{"formula": "Nb3Se2", "sg": "I4/mmm, no. 139", "xc": "r2SCAN+rVV10", "bulk modulus B_0 [GPa]": 76}
{"formula": "Sr2Mn2O5", "sg": "Pbam", "xc": "DFT (r2SCAN)", "bulk modulus B_0 [GPa]": 123}
{"formula": "ScCuSi", "sg": "P-62m, no. 189", "xc": "DFT (r2SCAN)", "bulk modulus B_0 [GPa]": 120}
{"formula": "antifluorite magnesium stannide", "sg": "Fm-3m, no. 225", "measured": "bulk modulus = 41 GPa", "xc": "DFT (r2SCAN)", "bulk modulus B_0 [GPa]": 46}
{"formula": "LiCdCl3", "sg": "C2/m, no. 12", "xc": "DFT (r2SCAN)", "bulk modulus B_0 [GPa]": 23}
{"formula": "Na8As2Te", "sg": "R-3m, no. 166", "xc": "DFT (r2SCAN)", "bulk modulus B_0 [GPa]": 23}
{"formula": "orthorhombic arsenic pentoxide", "measured": "bulk modulus = 78.1 GPa", "xc": "DFT (r2SCAN)", "bulk modulus B_0 [GPa]": 96}
{"formula": "Y2ZrN3", "sg": "C2/m, no. 12", "xc": "DFT (r2SCAN)", "bulk modulus B_0 [GPa]": 200}
{"formula": "orthorhombic cesium perchlorate", "measured": "bulk modulus = 15 GPa", "xc": "DFT (r2SCAN)", "bulk modulus B_0 [GPa]": 15}
{"formula": "Y2RuGe2", "sg": "C2/m", "xc": "DFT (r2SCAN)", "bulk modulus B_0 [GPa]": 104}
{"formula": "Fe4AlSn", "sg": "F-43m", "xc": "DFT (r2SCAN)", "bulk modulus B_0 [GPa]": 123}
{"formula": "DyWB4", "sg": "Pbam, no. 55", "xc": "DFT (r2SCAN)", "bulk modulus B_0 [GPa]": 232}
{"formula": "Heusler Co2TaGa", "xc": "DFT (r2SCAN)", "bulk modulus B_0 [GPa]": 219}
{"formula": "Li(NH3)BH4 (lithium borohydride monoammoniate)", "sg": "P212121, no. 19", "xc": "r2SCAN+rVV10", "bulk modulus B_0 [GPa]": 11}
{"formula": "Ti3CS", "sg": "P63mc, no. 186", "xc": "DFT (r2SCAN)", "bulk modulus B_0 [GPa]": 156}
{"formula": "Co8H", "sg": "P-3m1, no. 164", "xc": "DFT (r2SCAN)", "bulk modulus B_0 [GPa]": 215}
{"formula": "ScZr", "sg": "P-6m2, no. 187", "xc": "DFT (r2SCAN)", "bulk modulus B_0 [GPa]": 75}
{"formula": "CsK2Au7", "sg": "Amm2, no. 38", "xc": "DFT (r2SCAN)", "bulk modulus B_0 [GPa]": 55}
{"formula": "MnAl5", "sg": "P-62m, no. 189", "xc": "DFT (r2SCAN)", "bulk modulus B_0 [GPa]": 78}
{"formula": "BaTeS3", "sg": "Pnma, no. 62", "xc": "DFT (r2SCAN)", "bulk modulus B_0 [GPa]": 28}
{"formula": "Mg2Rh5GeB2", "sg": "P4/mbm, no. 127", "xc": "DFT (r2SCAN)", "bulk modulus B_0 [GPa]": 208}
{"formula": "PmCu", "sg": "Cmcm", "xc": "DFT (r2SCAN)", "bulk modulus B_0 [GPa]": 62}
{"formula": "SrMgO2", "sg": "Pnma, no. 62", "xc": "DFT (r2SCAN)", "bulk modulus B_0 [GPa]": 66}
{"formula": "Cs4CrSe4", "sg": "P42/nmc, no. 137", "xc": "r2SCAN+rVV10", "bulk modulus B_0 [GPa]": 18}